Calculated properties

GaAlBAs3 in Cm, (010) surface, 3.8 Å film
functional: hybrid DFT (HSE06)
calculated minimum direct energy gap: 2.424 eV

Ga₆P₅As in P31m, No. 157
functional: DFT (PBEsol)
lowest optical-branch frequency at the BZ center (negative for an imaginary mode): 70.18 1/cm